DFT results

Calculations on the elementary step CCCCC* + * → CCC* + C2* on Si-terminated TaSi2(10-12) with optB88-vdW//rev-vdW-DF2 (remark: not checked against measurements; the surface itself rearranges) yield a reaction energy relative to isolated adsorbed species, without coadsorbate interactions of -0.38 eV.
With ωB97M-V/SMD//B3LYP-D4, we obtain for the second transition state in the aqueous cleavage of the Si-Cl bond of Si(OSiH3)(OH)2-Cl (a cluster model of SiO2 with leftover Cl) by water (helped by HF) (3 further explicit waters, etchant at 1 mol/L, associative path; at this point: Si-Cl breaks and H transfer) a Si–Cl(leaving group) Wiberg bond index of 0.33, a q_IAO(central Si) of 1.85 e and an IAO charge on the leaving Cl of -0.69 e.
With RPBE//rev-vdW-DF2, we obtain for the loss of one H atom from adsorbed CH3CH2CH2CH2 to the Ru(10-11) surface, leaving CH3CH2CH2CH* and H* an intrinsic activation energy of the surface step, from the adsorbed reactant of 0.37 eV.
With ωB97M-V//ωB97X-D3(BJ), we obtain for the gas-phase dissociation SiH3(NSi2H6)⁺ → SiH3 + NSi2H6⁺ (rearranged) (remark: not checked against measurements) a 0 K dissociation energy of 1.28 eV.